First-principles data

| compound | case | theory | remark | result |
|---|---|---|---|---|
| ferroelectric orthorhombic ZrO2 | point defect Au_{i}, chemical potentials referenced to the elemental phases | r2SCAN with HSE06 band edges | a lower state may be missing; not checked against measurements | formation energy (E_F = E_g/2) 6.74 eV; most stable charge state with the Fermi level at midgap 1 e |
| gas-phase dissociative electron attachment e⁻ + TiF4(OMe2) → TiF3(OMe2) + F⁻ | - | r2SCAN-D4//ωB97X-D3(BJ) | not checked against measurements | reaction threshold energy from thermochemistry at 0 K 2.64 eV |
| amorphous Si3N4 with 4.3 NH2 and 4.3 NH per nm² | surface N atom (bonded to 3 Si; 3.0 Å below the surface's top heavy atom; one of 11 alike) | r2SCAN on r2SCAN+rVV10 geometries | one small patch, and a learned potential made the glass; the surface is metastable, as it has a lower form | ground-state QTAIM charge of N -2.29 e; final-state partial charge on N from Bader analysis, including the charge of the core hole -1.71 e; highest minus lowest initial-state N 1s core-level shift (CLS) among like atoms 0.90 eV |
| Ge | B_{Ge}-As_{Ge} pair, most stable geometry for each charge state | hybrid DFT (HSE06) | - | formation energy change ΔE_form of the defect in charge state 0 for a -1.5% hydrostatic change in cell volume -154 meV; formation energy change ΔE_form of the defect in charge state 0 for a +1.5% hydrostatic change in cell volume 148 meV; formation energy relative to the unstrained crystal at -2% biaxial strain in the (001) plane, most stable orientation, defect charge 0 -273 meV; formation energy relative to the unstrained crystal at +2% biaxial strain in the (001) plane, most stable orientation, defect charge 0 252 meV; formation energy at -1% strain under [110] uniaxial stress relative to the unstrained crystal, charge state 0, energetically most favourable orientation -66 meV; formation energy at +1% strain under [110] uniaxial stress relative to the unstrained crystal, charge state 0, energetically most favourable orientation 62 meV |
| amorphous InGaZnO4 (cooled at 3 K/ps) | O atom (bonded to 2 In and 1 Ga at 1.86 to 2.08 Å), defect-free, quenched sample 7 | LAK on r2SCAN geometries | such values missed their lab check; a learned potential made the glass | ¹⁷O QCC (C_Q) 4.28 MHz |
| amorphous SiO2 of low density | one triplet O2 molecule | rev-vdW-DF2 on r2SCAN+rVV10 geometries | not checked against measurements; the glass is a bond-switching model; the search can miss sites where the gas takes an electron or reacts; in some cells the top is approximate, as no saddle converged, or what the saddle joins is unconfirmed | gas permeation barrier, taken as the maximum insertion energy along the easiest path through the glass with respect to the free gas (median of 5 supercells) -0.13 eV; diffusion energy barrier ΔE_diff (top of the easiest pathway through the glass, with the lowest-energy site as zero), median value for 5 cells 0.12 eV |
| clean W(110) | inhibitor layer of (dimethylamino)dimethyl(octyl)silane (bound by SiMe2(nOct)(NMe2) → SiC11H26N* + CH3*), 1.48 nm² surface unit cell, packing density 0.7 molecules/nm² | r2SCAN+rVV10 | this form may be reached only by further steps | projected vdW area of the molecules per unit surface area, overlaps counted once 0.62; diameter of the widest gap between adsorbed molecules 3.5 angstrom; average adsorbate height above the surface (to the top atom of each molecule) 4.7 angstrom |
| TaCl3 + F channel of gas-phase TaFCl3 dissociation | - | CCSD(T)//ωB97X-D3(BJ) | not checked against measurements; a ground state's spin is unsure | dissociation energy at 0 K 5.80 eV |